First-principles data

r2SCAN+U gives Cs3MnO4 in Imm2 a mean Mn spin moment together with the spin it induces in its surroundings of 2 Bohr magnetons.
r²SCAN gives GaNiIO6 in No. 163 a mean Ni spin moment together with the spin it induces in its surroundings of 2 Bohr magnetons.